substitutional hydrogen on an oxygen site, H_O, in amorphous indium gallium magnesium oxide (In:Ga:Mg = 1:1:1), mean over sites, Fermi level at the conduction band minimum, against ½O2 and ½H2 by r2SCAN meta-GGA (remark: a learned potential made the glass; not checked against measurements; some of its traps are shallow in r2SCAN, and may ionise in a larger cell) => E_form, charge state -1 4.58 eV
a Ga vacancy near the interface of pseudomorphic Al0.25Ga0.75N on GaN(0001), 1.6 Å into the Al0.25Ga0.75N from interface 1, the Ga face, (0001), of GaN against Al0.25Ga0.75N, at a site bonded to 4 N, Fermi level at the VBM of GaN, against α-Ga by HISS (remark: one site in one model; a broken-symmetry spin state; a hybrid's energy for a metal is a doubtful reference; not checked against measurements) => E_form(q = +1) 6.68 eV
NH2 on CH3-precovered Ru(0001) (6.9 CH3/nm²), 1.02 nm² cell by r2SCAN+rVV10//rev-vdW-DF2 (remark: the same calculation in rev-vdW-DF2 missed its lab check on clean surfaces) => formation energy with NH3(g) and H2(g) as reference states -0.26 eV, adsorption energy difference from the bare surface (positive if weaker) 0.56 eV
vacant O site in amorphous Sn–Zn oxide (Sn:Zn = 1:2), mean over sites, Fermi level at the conduction band minimum, against ½O2 by r2SCAN meta-GGA (remark: a learned potential made the glass; not checked against measurements; some of its traps are shallow in r2SCAN, and may ionise in a larger cell) => E_form, charge state 0 3.34 eV
Hf(NH2)I3/HfN(100) with mixed Hf/N termination by rev-vdW-DF2 (remark: this method missed its lab check) => formation energy w.r.t. Hf(s) + HI(g) + NH3(g) + H2(g) -9.13 eV
CH3O adsorbed on a (211) rhodium surface already carrying 1.7 acetylacetonate groups per square nanometer, 1.78 nm² cell, acac: acetylacetonate by rev-vdW-DF2 (remark: this method missed its lab check on clean surfaces) => formation energy taking CH4(g), H2O(g) and H2(g) as reference states 0.40 eV
adsorbed cyclo[CH(SiCl2)CHCHCHCH] on tetragonal MoSi2(110) with Mo/Si termination by rev-vdW-DF2 (remark: this method missed its lab check) => E_form using HCl, SiH4, CH4 and H2 gases as references 1.55 eV
O_i point defect near the interface of a-HfO2 on a-InGaZnO4, 0.0 Å into the amorphous HfO2 from interface 1, bonded to 2 O at charge +2, bonded to 1 Ga + 1 Hf + 1 Zn at charge -2, Fermi level at the VBM of amorphous InGaZnO4, against O2 molecules by r2SCAN meta-GGA (remark: one site in one model; its depth differs with its charge; not checked against measurements) => E_form(q = +2) 0.16 eV
oxygen interstitial (O_i) in a-In-Ga-Zn-O with In:Ga:Zn = 1:3:2, at a site where it rests at charge 0 as a peroxide ion, with O bonded to Ga at 1.88 Å, Zn at 2.05 Å, and O bonded to Zn at 2.13 Å, In at 2.21 Å, Fermi level at the conduction band minimum, against ½O2 by HISS (remark: a learned potential made the glass; not checked against measurements, and a related check on crystals missed; one site in one model; includes a lasting rearrangement of the glass) => E_form, charge state 0 0.93 eV, E_form, charge state -2 -2.25 eV
Si vacancy near the interface of a SiO2 layer on 4H-SiC(11-20), 3.8 Å into the 4H-SiC from interface 1, at a site bonded to 4 C, Fermi level at the VBM of 4H-SiC, against Si by r2SCAN meta-GGA (remark: one site in one model; the defect moves or rebonds away from this site; not checked against measurements) => E_form(q = +2) 4.83 eV, E_form(q = +1) 5.59 eV, E_form(q = 0) 7.21 eV
single nitrogen vacancy near the interface of fully strained Al0.5Ga0.5N on (0001)-oriented GaN, 4.2 Å into the GaN from interface 1, the Ga face, (0001), of GaN against Al0.5Ga0.5N, at a site bonded to 4 Ga, Fermi level at the VBM of GaN, against N2 molecules by HISS (remark: one site in one model; not checked against measurements) => E_form(q = +3) -0.71 eV, E_form(q = +2) 0.22 eV, E_form(q = +1) 1.08 eV, E_form(q = 0) 4.70 eV, E_form(q = -1) 8.37 eV
SiH2CH3 adsorbed on Ru/Si-terminated CsCl-type RuSi(110) precovered with 8.2 CH3 per nm², 0.97 nm² cell by r2SCAN+rVV10//rev-vdW-DF2 (remark: the same calculation in rev-vdW-DF2 missed its lab check on clean surfaces; the surface itself rearranges; the layer rearranges into a higher form than its reference, and a lower one may exist) => formation energy taking CH4(g), SiH4(g) and H2(g) as reference states -0.53 eV, adsorption energy difference from the bare surface (positive if weaker) 0.72 eV